Crystal & Symmetry & Theory & Theoretical least direct gap [eV] & Theoretical band gap with spin-orbit coupling [eV] \\
\hline
AcCdIO₆ & P312 & DFT-r2SCAN & 2.81 & 2.72 \\